DFT results

| Formula | Symmetry | Theory | Remark | Mixing energy relative to Mn4FePt3 and Mn4CoPt3 in the Pmmm structure [meV per atom] |
|---|---|---|---|---|
| orthorhombic Mn8FeCoPt6 | Fmmm, #69 | DFT-r2SCAN | not the ground state; doubtful: it includes the strain energy of another functional's geometry | -1.850 |